Calculated properties

## cadmium chromium fluoride CdCrF4 (I4/mcm, #140), +3% [110]/[001] shear strain
DFT-PBE results
magnetic moment: 0.67 μB per atom